Simulation summary

DFT (LDA) predicts that TlAlPAs (Pmm2) has a softest optical mode frequency at q = 0 (negative if unstable) of 59.63 cm⁻¹.
PET-OMAD-S (machine-learned potential) predicts that trigonal ordered Cd0.75Hg0.25S (P3m1) (on the lattice of Cd3HgSe4) has a softest optical mode frequency at q = 0 (negative if unstable) of 28.78 cm⁻¹.